Compound & Space group & Case & expt. & Method & Theoretical E$_g$^dir [eV] \\
\hline
Si$_2$Sn & Imm2, No. 44 & - & - & HSE06@PBE & 1.185 \\
alpha-caesium chloride & Pm$\bar{3}$m, No. 221 & - & band gap = 8.2 eV & GW (G0W0 from PBE) & 7.485 \\
BiSeTeTl & C2/m, No. 12 & - & - & LDA & 0.303 \\
Cs2NaYCl6 & Fm-3m & - & - & LDA & 4.930 \\
potassium hexabromoselenate(IV) & Fm$\bar{3}$m, No. 225 & under biaxial strain of -1% in the (001) plane & - & PBE & 1.898 \\
S$_3$SeZn$_4$ & P3m1, No. 156 & under 3 GPa & - & HSE06@PBE & 2.890 \\
GaN$_3$Sc$_2$ & P$\bar{3}$m1, No. 164 & under biaxial strain of +1% in the (0001) plane & - & PBE & 2.030 \\
Cd$_5$PbS$_5$Se & P3m1, No. 156 & under 0.5 GPa & - & PBE+D3(BJ) & 0.834 \\